Computed values

Rh2O3 (R-3c, #167) by r²SCAN → incompressibility 251 GPa
SiAsS (P-1) by AMSET without the carriers' screening of phonons (r²SCAN's bands fitted to HSE06's, with spin-orbit coupling) → Fröhlich scattering fraction for holes in the impurity-free crystal at 600 K 71 %, p-type power factor anisotropy at 600 K (AMSET, best-axis peak over worst-axis value at the same doping) 2.9, peak thermoelectric power factor (PF) for holes along the most favorable axis calculated with AMSET at 600 K 14.6 μW/(cm K²), electrical conductivity σ computed with AMSET for 10¹⁹ cm⁻³ hole doping at 600 K 17 S/cm, AMSET-calculated mobility at 600 K for a hole concentration of 10¹⁹ cm⁻³ 11 cm²/Vs
CaGa10O16 (R3m) by r²SCAN → electronic contribution to the dielectric constant from r2SCAN 3.79
GaGdCl (P-3m1, #164) by r²SCAN+rVV10 → total magnetic moment per atom 0.00 Bohr magnetons per atom
β-NbON by a calculation of effective masses (r²SCAN on HSE06's structure, without spin-orbit coupling) → energy separation between the highest and second-highest valence bands at the VBM k-point 0.29 eV
Hf3ZrO8 (P2) by HSE06 → theoretical smallest valence-to-conduction band separation at the same k-point 6.25 eV
V4Li2O11 (C2, #5) by r²SCAN+D4 → density 3.41 g/cc, ΔE vs. competing phases 4 meV atom⁻¹
RaPtS2 (Cmcm) by r²SCAN+U → incompressibility 41 GPa